| Crystal | Space group | Method | Electronic specific heat coefficient γ including spin-orbit coupling [mJ/(mol K²)] |
|---|---|---|---|
| Y2InTe4 | R-3m | PBEsol with the coupling to phonons, with spin-orbit coupling | 21.28 |